{"compound": "SrAg5In2", "space_group": "Immm", "method": "r2SCAN", "L* value": 91, "color coordinate a*": -3, "yellowness (b*)": 9, "chroma in the CIE L*a*b* colour space": 9}
{"compound": "La2AlCrO6", "space_group": "C2/m", "method": "r2SCAN+U", "conduction-band density-of-states effective mass [m₀]": 0.90, "effective density of states in the conduction band at 300 K [per cm³]": 2.1e+19, "gap to the next-higher conduction band in the same spin channel [eV]": 0.16, "effective mass (holes) [m₀]": 4.0, "density-of-states mass md* for holes [m₀]": 5.3, "effective density of states at the valence band edge at 300 K [per cm³]": 3.1e+20}
{"compound": "SbBO3", "space_group": "P21/c", "method": "HSE06", "theoretical bandgap [eV]": 4.36}
{"compound": "trigonal Ce2O2S", "space_group": "P-3m1", "method": "r2SCAN", "number of electrons in occupied 3p states per S atom": 4.7, "barycentre of the filled part of the S 3p band referenced to the valence band edge Ev [eV]": -3.83}